Calculated properties

F_i point defect near the interface of a-Al2O3 on a-InGaZn4O7, 3.7 Å inside a-Al2O3 from interface 1, Al coordination number 1 (q = +1) and 2 (q = -1) by HSE (remark: one site in one model; includes a wider rearrangement of the stack; involves a charge at which the stack's own anions bond to each other; the defect moves or rebonds away from this site; its depth differs with its charge; this method missed its lab check) → U_eff (q = 0) -0.66 eV
interstitial O near the interface of amorphous HfO2 on amorphous InGaZnO4, 0.8 Å into the amorphous InGaZnO4 from interface 2, bonded to 1 Hf + 1 In + 1 O at charge +1, bonded to 1 Ga + 2 Hf at charge -2 by HISS (remark: one site in one model; includes a wider rearrangement of the stack; the defect moves or rebonds away from this site; its depth differs with its charge; the same calculation in HSE06 missed its lab check) → U_eff (q = 0) 2.13 eV
near-interface V_O, amorphous Al2O3 on 1L MoS2, 6.3 Å from interface 2 in a-Al2O3, coordinated by 3 Al by HSE06+D3(BJ) (remark: one site in one model; includes a wider rearrangement of the stack; not converged with the cell's size; an unsure charge correction; a lower structure may be missing; this method missed its lab check) → U_eff (q = +1) -2.67 eV
a Si vacancy near the interface of SiO2 on 4H-SiC(1-100), 3.7 Å into the 4H-SiC from interface 1, at a site bonded to 4 C by TASK (remark: one site in one model; the defect moves or rebonds away from this site; the same calculation in HSE06 missed its lab check) → U_eff (q = +1) 0.85 eV, U_eff (q = 0) -0.96 eV, U_eff (q = -1) 0.99 eV
P substituting for In near the interface of Al2O3 with In-terminated InP(001), 0.9 Å into the InP from interface 1, the upper cation-terminated (001) face of InP against Al2O3, site bonded to 2 O + 2 P by TASK (remark: one site in one model; includes a wider rearrangement of the stack; a charge may be bound only by the small cell; the same calculation in HSE06 missed its lab check) → U_eff (q = +1) -0.98 eV
substitutional Ga on the As site near the interface of Al2O3 on cation-terminated In0.5Ga0.5As(001), 8.0 Å into the In0.5Ga0.5As from interface 1, the upper cation-terminated (001) face of In0.5Ga0.5As against Al2O3, site bonded to 2 Ga + 2 In by HISS (remark: one site in one model; the same calculation in HSE06 missed its lab check) → U_eff (q = +1) 0.31 eV, U_eff (q = 0) 0.54 eV, U_eff (q = -1) 0.41 eV
interstitial H near the interface of HfO2 on Ge(001), 3.9 Å into the Ge from interface 1, the upper (001) face of Ge against HfO2, bonded to 1 Ge at charge +1, bonded to 1 Ge at charge -1 by HISS (remark: one site in one model; includes a wider rearrangement of the stack; not converged with the cell's size; its depth differs with its charge; the same calculation in HSE06 missed its lab check) → U_eff (q = 0) -2.42 eV
O_i point defect near the interface of a-Al2O3 on a-In3GaZn2O8, a-In3GaZn2O8, 2.4 Å from interface 1, neighbours 2 Ga + 1 O at q = +2, 2 Ga + 1 Zn at q = -2 by HISS (remark: one site in one model; the defect moves or rebonds away from this site; its depth differs with its charge; the same calculation in HSE06 missed its lab check) → U_eff (q = 0) 1.41 eV
O_i point defect near the interface of a-HfO2 on a-Al2O3, 1.5 Å inside a-Al2O3 from interface 1, coordinated by 2 O (q = +2) or by 2 Al and 1 Hf (q = -2) by TASK (remark: one site in one model; the same calculation in HSE06 missed its lab check) → U_eff (q = +1) 0.33 eV
an O vacancy near the interface of Al2O3 on As-terminated GaAs(001), 4.0 Å into the amorphous Al2O3 from interface 1, the upper As-terminated (001) face of GaAs against Al2O3, at a site bonded to 3 Al by TASK (remark: one site in one model; not converged with the cell's size; a lower structure may be missing; the same calculation in HSE06 missed its lab check) → U_eff (q = +1) -0.82 eV
near-interface oxygen vacancy in a-La2O3/a-HfO2, 4.3 Å from interface 1 in a-HfO2, coordinated by 3 Hf by TASK (remark: one site in one model; a nearby site is lower; a lower state of another sort isn't counted; includes a wider rearrangement of the stack; a lower structure may be missing; the same calculation in HSE06 missed its lab check) → U_eff (q = +1) 1.19 eV
a Ga vacancy near the interface of SiO2 on the polar faces of GaN, 6.0 Å into the GaN from interface 1, the Ga face, (0001), of GaN against SiO2, at a site bonded to 4 N by HSE (remark: one site in one model; not converged with the cell's size; an unsure charge correction; this method missed its lab check) → U_eff (q = -1) 0.39 eV, U_eff (q = -2) 0.39 eV
an As vacancy near the interface of Al2O3 on In-terminated InAs(001), 2.0 Å into the InAs from interface 1, the upper cation-terminated (001) face of InAs against Al2O3, at a site bonded to 4 In by HSE (remark: one site in one model; includes a wider rearrangement of the stack; the defect moves or rebonds away from this site; a charge may be bound only by the small cell; this method missed its lab check) → U_eff (q = -1) 0.84 eV
interstitial H near the interface of Si3N4 on the polar faces of Al0.25Ga0.75N, 2.0 Å into the Al0.25Ga0.75N from interface 2, the N face, (000-1), of Al0.25Ga0.75N against Si3N4, bonded to 1 N at charge +1, bonded to 3 Al at charge -1 by HSE (remark: one site in one model; this method missed its lab check) → U_eff (q = 0) -2.66 eV
interstitial O near the interface of amorphous HfO2 on amorphous InGa3Zn2O8, 1.1 Å into the amorphous InGa3Zn2O8 from interface 1, bonded to 1 Hf + 1 O at charge +2, bonded to 1 Ga + 1 Hf + 1 In at charge -2 by HISS (remark: one site in one model; includes a wider rearrangement of the stack; not converged with the cell's size; the same calculation in HSE06 missed its lab check) → U_eff (q = 0) 1.11 eV, U_eff (q = -1) -1.20 eV
O interstitial at the a-SiO2/a-InGaZnO4 interface, structural model 2, 6.3 Å into the amorphous InGaZnO4 from interface 2, bonded to 1 Ga + 1 In + 1 Zn at charge +2, bonded to 1 Ga + 1 In + 1 Zn at charge -2 by HISS (remark: one site in one model; the defect moves or rebonds away from this site; the same calculation in HSE06 missed its lab check) → U_eff (q = +1) 0.33 eV
V_As near the In0.5Al0.5As/In0.5Ga0.5As(001) interface, with the In0.5Al0.5As pseudomorphic, In0.5Ga0.5As side of interface 1, d = 3.7 Å, NN = 2 Ga + 2 In by HISS (remark: one site in one model; the same calculation in HSE06 missed its lab check) → U_eff (q = +2) -0.57 eV, U_eff (q = +1) 1.40 eV
O interstitial near the o-Hf0.5Zr0.5O2(100)/a-Al2O3 interface, 4.7 Å into the orthorhombic Hf0.5Zr0.5O2 from interface 2, bonded to 1 Hf + 2 Zr at charge 0, bonded to 2 Hf + 2 Zr at charge -2 by HISS (remark: one site in one model; the defect moves or rebonds away from this site; its depth differs with its charge; the same calculation in HSE06 missed its lab check) → U_eff (q = -1) -1.22 eV
O_i in the interfacial region of HfSiO4 on Si(001), lower Si(001)/HfSiO4 interface 2, 0.5 Å into the Si, charge +2 bonded to 3 Si, charge -2 bonded to 2 Si by HSE (remark: one site in one model; its rebonding leaves an atom further out short of a bond; not converged with the cell's size; its depth differs with its charge; this method missed its lab check) → U_eff (q = 0) 6.23 eV
a Ga vacancy near the interface of pseudomorphic In0.5Ga0.5As on InP(001), 5.2 Å into the In0.5Ga0.5As from interface 1, at a site bonded to 4 As by TASK (remark: one site in one model; a broken-symmetry spin state; the same calculation in HSE06 missed its lab check) → U_eff (q = -2) 0.35 eV
hafnium on the silicon site near the HfO2/silicon(001) interface, 1.3 Å into the Si from interface 2, the lower (001) face of Si against HfO2, at a site bonded to 4 Si by HSE (remark: one site in one model; includes a wider rearrangement of the stack; its depth differs with its charge) → U_eff (q = 0) 1.12 eV
H_i in the interfacial region of Al2O3 on Ge(001), 3.9 Å into the Ge from interface 1, the upper (001) face of Ge against Al2O3, bonded to 2 Ge at charge +1, bonded to 1 Ge at charge -1 by HSE (remark: one site in one model; this method missed its lab check) → U_eff (q = 0) -0.12 eV
near-interface O_i at the GaN(0001)/Al2SiO5 interface, 3.1 Å into the amorphous Al2SiO5 from interface 2, the N face, (000-1), of GaN against Al2SiO5, bonded to 1 Al + 1 O at charge +1, bonded to 1 Al + 1 Si at charge -2 by r²SCAN (remark: one site in one model; the defect moves or rebonds away from this site; the same calculation in HSE06 missed its lab check) → U_eff (q = 0) 1.73 eV
N_O defect near the interface between amorphous HfO2 and the amorphous InGaZn4O7 beneath it, 0.7 Å from interface 2 in a-HfO2, coordinated by 3 Hf by TASK (remark: one site in one model; includes a wider rearrangement of the stack; not converged with the cell's size; its depth differs with its charge; the same calculation in HSE06 missed its lab check) → U_eff (q = +2) -0.92 eV